{"formula": "Si2Cl6 at the clean hexagonal La2O3(0001) surface", "case": "coverage 0.83 per nm², reacted: split into Si2Cl4 (on La and O) and 2 × Cl (on La), 2 Si-Cl bonds opened", "xc": "rev-vdW-DF2//r²SCAN+rVV10", "remark": "not checked against measurements; other products may be lower", "reactive adsorption energy E_ads vs. gas-phase adsorbate (more negative = stronger binding) [eV]": -4.01}
{"formula": "SiH(CH3)3 adsorbed on Mo(110) precovered with 5.3 I per nm²", "case": "1.12 nm² cell", "xc": "rev-vdW-DF2", "remark": "this method missed its lab check on clean surfaces; an adsorbed state may be short-lived; it may split as it lands", "adsorption energy relative to that on the clean surface (positive = destabilized) [eV]": 0.10}
{"formula": "Rh", "sg": "Fm-3m, #225", "case": "substrate-free layer, 2.96 nm thick, parallel to the (110) plane, 22 atomic layers", "xc": "PBEsol on rescaled r²SCAN geometries", "remark": "not checked against measurements", "per-atom excess energy E_exc vs. bulk (0 K) [eV/atom]": 0.163, "surface excess energy based on nominal area at 0 K [J m⁻²]": 2.84}
{"formula": "the reaction Ru(C6H6)(chd)* → Ru(C6H6)* + chd* on Ru(10-15) precovered with 5.9 NH per nm²", "case": "1.69 nm² cell, chd: 1,3-cyclohexadiene", "xc": "harmonic transition-state theory on r²SCAN+rVV10//rev-vdW-DF2", "remark": "the same calculation in rev-vdW-DF2 missed its lab check on clean surfaces' barriers; the layer rearranges into a higher form than its reference, and a lower one may exist; the barrier may be far too high, as the path may not begin at the reactant's lowest pose; the search may have missed a lower arrangement of the layer; DFT didn't follow the whole path; may be too fast, as any rise to the separated fragments isn't counted", "log10 of the forward rate constant in s⁻¹ at 200 °C": 3.5, "log10 of the forward rate constant in s⁻¹ at 300 °C": 5.1, "log10 of the forward rate constant in s⁻¹ at 400 °C": 6.2}
{"formula": "the reaction Ni(tmeda)Cl2* + B* → Ni(tmeda)Cl* + BCl* on Ni(111)", "case": "tmeda: tetramethylethylenediamine", "xc": "r²SCAN+rVV10//rev-vdW-DF2", "remark": "the same calculation in rev-vdW-DF2 missed its lab check; the path may rise further; only an estimate, as no saddle converged", "activation barrier from reactants adsorbed at infinite separation [eV]": 0.05}
{"formula": "polar o-ZrO2 co-doped on the cation sublattice with Sr (6.25%) and Nb (12.5%)", "case": "stress-free, one quasi-random Zr26Nb4Sr2O64 cell", "xc": "DFT-HSE06", "tr(ε^S)/3 (static, relative)": 31.2, "κ along the long axis a (static, fixed strain)": 22.8, "static dielectric constant along b at fixed strain": 35.5, "static dielectric constant along the polar c axis at fixed strain": 35.4}
{"formula": "GaN in the flat-layer P6_3/mmc-type hexagonal structure (planarity imposed), with Zn on 8.33% and Ge on 8.33% of cation sites", "case": "stress-free, one quasi-random Ga40Zn4Ge4N48 cell", "xc": "DFT (LDA)", "remark": "not checked against measurements", "lattice constant a [angstrom]": 3.279, "cell parameter c [angstrom]": 4.668}
{"formula": "Al_Hf in an amorphous HfO2/amorphous SiO2 stack between TiN(001) electrodes with 1.7 excess O per nm²", "case": "9.3 Å from the electrode's outer plane at interface 1 (with the amorphous HfO2) and 2.9 Å from the boundary between the oxides, in the amorphous HfO2, at a site bonded to 7 O, 8.6×10¹³ per cm²", "xc": "LAK", "remark": "one site in one model", "Bader charge transfer from defect to electrode, in electrons gained by the electrode": -0.52, "QTAIM atomic charge of Al [e]": 2.59}
{"formula": "4H-SiC", "sg": "P63mc, #186", "case": "antisite C on the Si sublattice next to a Si-site vacancy, 4H polytype, charge -2, Cs symmetry, local vibrational mode: the 2nd highest of 4 found about its light atoms, mostly of atoms other than the defect's C, in a phonon gap", "xc": "DFT-r2SCAN", "remark": "the ground state's spin is unsure; further local modes may be missing", "modal kinetic energy fraction (one C at 1.67 Å from the defect C)": 0.26, "fraction of the mode's kinetic energy on a nearby C atom": 0.24, "modal kinetic energy fraction (one C at 1.69 Å from the defect C)": 0.08, "modal kinetic energy fraction (one C at 1.71 Å from the defect C)": 0.04, "proportion of the vibrational mode's kinetic energy localised on the carbon of the defect": 0.03}
{"formula": "rock-salt MgO", "case": "substitutional B impurity at the Mg site next to a substitutional Ti impurity at the Mg site, charge +1, spin 1, about C1 symmetry, nucleus: Ti with 6 O at 2.08 to 2.25 Å, part of the defect and with the most spin", "xc": "DD-PBE0 on HSE06 geometries", "remark": "transition-metal guests' couplings missed their lab check; the orbital term is left out, and may be large", "A_dip(⁴⁷Ti) (A∥ = A_iso + 2A_dip) [MHz]": -7.63}
{"formula": "Er-doped polar orthorhombic Hf0.5Zr0.5O2 (Pca2₁) with Er on 6.25% of cation sites and charge-compensating vacancies on 1.56% of O sites", "case": "(111) film at +2% biaxial strain, one quasi-random Hf15Zr15Er2O63 cell, lowest unconstrained path found for polarization reversal in 32 formula units", "xc": "r²SCAN+rVV10", "remark": "not checked against measurements", "ΔEsw (switching barrier) [meV per formula unit]": 21.0}
{"formula": "substitutional aluminum at the Hf site in the 180° polarization domain wall lying on (010) in Pca2_1 HfO2", "case": "with the tetragonal pattern kept and the polar layers in register, at -2% biaxial strain across the polar axis, charge -1, defect at (0, 0, 0) of the non-polar parent's cell, one defect per 52 Å² of wall, wall moving with oxygen staying in its cation tetrahedron", "xc": "r²SCAN+rVV10", "remark": "not checked against measurements", "intrinsic domain-wall motion barrier (no defect) for the same wall area [eV]": 0.163}